Computed values

At the DFT-r2SCAN level, BaMgSr4 (P4/mmm) shows a resistivity times mean free path of 33.3 ×10⁻¹⁶ Ω m², a lowest plasma frequency of 1.69 eV, a highest plasma frequency of 3.08 eV, a resistivity times mean free path along best axis of 26.2 ×10⁻¹⁶ Ω m² and a resistivity times mean free path along worst axis of 71.8 ×10⁻¹⁶ Ω m².